According to DFT-PBEsol, Sr$_{2}$TiNbO$_{6}$ (P4/mmm) (-1.2% biaxial strain in the (110) plane) has a lattice constant a of 5.579 Å, a lattice constant c of 3.923 Å, a density of 5.604 g/cm³, a mean distance to the nearest neighbour of 2.121 Å, a shortest distance from Ti to its first shell of neighbours of 1.941 Å and a longest distance from Ti to its first shell of neighbours of 1.984 Å.
At the DFT-PBEsol level, ordered Cd$_{0.2}$Hg$_{0.8}$S (R3m) shows an energy of formation of -0.3 eV/atom.